compound & space group & case & theory & remark & result \\
\hline
cyclopentadiene dehydrogenation (CpH* → (Cp)* + H*) on Rh(100) & - & - & harmonic transition-state theory on r2SCAN+rVV10//rev-vdW-DF2 & the same calculation in rev-vdW-DF2 missed its lab check on barriers & log10 of the forward rate constant in s⁻¹ (200 °C) 12.2; log10 of the forward rate constant in s⁻¹ (300 °C) 12.4; log10 of the forward rate constant in s⁻¹ (400 °C) 12.5; log10 of the backward rate constant in s⁻¹ (300 °C, per site at unit coverages) 3.8; log10 of the reaction probability per collision from the gas (300 °C) 0.0 \\
amorphous phase of In-Ga-Zn-O with 3:2:1 cation stoichiometry & - & In atom (bonded to 6 O at 2.08 to 2.40 Å), no defects, quench #7 & r2SCAN meta-GGA & such values missed their lab check, which had only other elements; a learned potential made the glass & quadrupole coupling C_Q of ¹¹⁵In -232 MHz; field-gradient asymmetry η 0.43 \\
4H-SiC & - & $\mathrm{V_{C}}$–$\mathrm{Al_{Si}}$, 4H polytype, charge -1, on the C site with 4 Si at 1.88 to 1.90 Å and the Si site with 4 C at 1.88 to 1.89 Å, atom: C with 3 Si at 1.84 to 1.86 Å and 1 Al at 1.97 Å, 2.0 Å from the defect & r2SCAN meta-GGA & the ground state's spin is unsure; the vacancy's electrons may be shared out unevenly & Bader charge of C (ground state) -2.77 e; change in the Bader charge of C (from the perfect crystal) -0.04 e \\
amorphous HfO$_2$/amorphous In$_2$O$_3$ heterostructure & - & In atom (bonded to 5 O at 2.07 to 2.24 Å; 3.1 Å from the defect's centre; 3.3 Å into the amorphous In2O3 from the interface) at an O vacancy with added N (charge +4; spin moment 1 μB; 0.3 Å into the amorphous In2O3 from the interface) in a stack & PBEsol ΔSCF on HSE06 geometries & atoms' shifts narrowly missed their lab check; one small model of the interface; the mean of any spin-split line; includes a wider rearrangement of the stack; atoms move off their sites & core-level In 3d binding-energy shift (relative to the mean line inside the amorphous In2O3 without the defect) 0.35 eV \\
Hf$_{0.5}$Zr$_{0.5}$O$_2$ in the monoclinic P21/c phase with cation-site fractions of 3.12% Al and 3.12% Gd and a compensating O-site vacancy fraction of 1.56% & - & zero stress, one Hf$_{15}$Zr$_{15}$AlGdO$_{63}$ special quasirandom structure (SQS) & r2SCAN+rVV10 & - & mean Bader charge of Al 2.59 e; mean Bader charge of Hf 2.72 e; mean Bader charge of Zr 2.68 e; mean Bader charge of Gd 2.20 e; mean Bader charge of O -1.36 e \\
wurtzite GaN & P6$_3$mc & $\mathrm{Li_{Ga}}$–$\mathrm{F_{N}}$, charge 0, Cs symmetry, local vibrational mode: the 3rd highest of 6, mostly of atoms other than the defect's Li and F, in a phonon gap & HSE06 at r2SCAN's lattice & its lab check passed, but had no case like this & harmonic wavenumber (72-site cell, one k-point) 499 cm-1 \\
gaseous Co(OAc)3 & - & name: tris(acetato)cobalt & ωB97M-V//ωB97X-D3(BJ) & not checked against measurements; not a one-electron transition, so may not be a spectrum's first strong band & anion vertical detachment energy 4.52 eV \\
ZrSiO$_4$ & I4$_1$/amd & $\mathrm{H_{i}}$–$\mathrm{La_{Zr}}$, +2 charge state, S = 1, near-C1 symmetry & HSE06 hybrid DFT & the defect's images may have set the spin's place & net spin on all the H atoms 0.00 electrons; net spin on all the La atoms 0.01 electrons; net spin on all the O atoms 2.06 electrons; net spin on all the Si atoms -0.03 electrons; net spin on all the Zr atoms -0.04 electrons \\
dangling bond of Si3≡Si• type near the Si(001)/SiO$_2$ interface (model 3) & - & 0.8 Å into the Si from interface 2, total charge 0, reaction: Si• + HF → Si-F + H & r2SCAN meta-GGA & one path at one site in one model; the released atom ends up bonded, not free; not checked against measurements & energy of the initial state relative to the neutral dangling bond alone and HF in the gas -0.13 eV; energy of the transition state relative to the neutral dangling bond alone and HF in the gas 0.91 eV \\
S adsorbed on clean Ge(100)-p(2×2) with tilted dimers, 0.8 atoms/nm² & - & reaction H2S(g) → S(surface) + H2(g), 1.28 nm² slab cell & r2SCAN+rVV10 & this method missed its lab check on metals & mean reaction energy (from zero up to this coverage) -0.83 eV \\
wurtzite-structured Al$_{0.75}$Y$_{0.25}$N(0001) thin film with hafnium (0001) top and bottom electrodes shorted together & - & 8 cation layers thick, ordered alloy with zigzag minority-cation chains, hcp Hf strained to match the film, single domain & RPBE on r2SCAN+rVV10 geometries & the same calculation in r2SCAN+rVV10 missed its lab check; the electrode is strained by up to 5.0%; an interface reacted; a band edge may be pinned at the Fermi level; includes any change in the interface's bonding & change in the electron barrier on polarization switching (pointing away from the electrode minus toward it) -0.53 eV \\
a free-standing (112) film of 8 cation layers cut from tetragonal (P42/nmc) HfO2 & - & indexed on a 3.6 × 3.6 × 5.2 Å cell, with 3 × (O replaced by 2 F) on each face per 36 Å² cell & r2SCAN+rVV10 & not checked against measurements; it may have no barrier to the lower form; only metastable; the k-mesh can miss a band edge & ionisation energy (face with the higher vacuum level) 9.99 eV; ionisation energy (face with the lower vacuum level) 9.94 eV; electron affinity (face with the higher vacuum level) 4.96 eV; electron affinity (face with the lower vacuum level) 4.91 eV \\
nitrided SiO2 on the polar faces of 4H-SiC & - & O atom (bonded to 2 Si at 1.58 to 1.69 Å with an angle of 145°; 2.3 Å from the defect's centre; 0.9 Å into the amorphous SiO2 from the interface at the C face (000-1) of 4H-SiC) at interstitial H (charge -1; 0.2 Å into the amorphous SiO2 from the interface at the C face (000-1) of 4H-SiC) in a stack & HSE06 hybrid DFT & one small model of the interface; atoms move off their sites & intrinsic-atomic-orbital (IAO) charge of O (ground state) -0.93 e \\
sinoite (Si$_2$N$_2$O) & - & $\mathrm{O_{N}}$–$\mathrm{C_{N}}$, charge +1, spin 1/2, about C1 symmetry, nucleus: Si with 2 O at 1.59 to 1.78 Å, 1 N at 1.69 Å and 1 C at 1.79 Å, 1.79 Å from the atom with the most spin & PBEsol on HSE06 geometries & the isotropic part lacks core polarization & isotropic ²⁹Si hyperfine coupling a 37.6 MHz; axial ²⁹Si hyperfine coupling b (A∥ = a + 2b) -1.40 MHz \\
Pt in place of one Ru atom 0.3 Å below the Ru(10-11) surface & - & - & r2SCAN+rVV10 on rescaled rev-vdW-DF2 geometries & the same calculation in rev-vdW-DF2 missed its lab check on pure metals & substitution energy (Pt taken from solid Pt, Ru returned to solid Ru) -0.79 eV; segregation energy (from the like site 4.4 Å deep, negative if this site is favored) -0.76 eV \\
reaction Al(C2H5)3* → Al(C2H5)2* + C2H5* on Al/Sc-terminated Al3Sc(111) precovered with 2.5 Me-amd per nm² & - & 2.03 nm² cell, Me-amd: N,N'-dimethylacetamidinate & harmonic transition-state theory on rev-vdW-DF2 & this method missed its lab check on clean surfaces' barriers; the layer rearranges into a higher form than its reference, and a lower one may exist; may be too fast, as any rise to the separated fragments isn't counted & log10 of the forward rate constant in s⁻¹ (200 °C) 5.0; log10 of the forward rate constant in s⁻¹ (300 °C) 6.4; log10 of the forward rate constant in s⁻¹ (400 °C) 7.4; log10 of the reaction probability per collision from the gas (300 °C, if the layer doesn't block it) -7.0 \\